Nb3P4S3 (space group Im-3m), (111) surface / r2SCAN / electron work function: 5.26 eV
CaZrV2O8 (space group I-4m2) / r2SCAN / total magnetic moment per atom: 0.00 μB/atom
Y2Ru2Al intermetallic (space group Immm), (100) surface plane / RPBE (remark: on (100), nearest to Ru) / activation barrier Ea for dissociating gaseous N2 on the surface, calculated with the RPBE functional: 1.09 eV / activation barrier Ea for N2(ads) dissociation calculated with the RPBE functional: 1.33 eV / RPBE transition-state energy for N2 dissociation: 1.09 eV / final-state energy EFS for N2 dissociation (adjacent fragments, RPBE): 0.41 eV
GdNpO4 (space group P4/mmm) / r2SCAN / crystal density: 9.88 g/cm³ / E_compound − E_competing phases: 2 meV atom⁻¹ / energy of cohesion: 6.85 eV atom⁻¹
Sr2AgO2At (space group R-3m) / r2SCAN / formation energy from the elements: -1.96 eV atom⁻¹
Ga2AsP (0.9 µm, 1e15 cm⁻³ doping) / diode avalanche simulation with ionisation coefficients from HSE06-matched PBE bands and PBE phonons / VBD: 39.7 V
hafnium niobium molybdenum carbide (Hf2NbMo2C4) (space group C2/m) / PBEsol / total magnetic moment per atom: 0.00 μB/atom
Sr–VO pair (threefold O site) in 4-nm-thick HfO2 on 3-nm-thick SiO2 / VASP (PBEsol, Makov-Payne) / Eb: 1.79 eV / memory window: 3.16 V / log10 of the retention time in seconds: 4.26 / log₁₀(t_erase/s): -3.08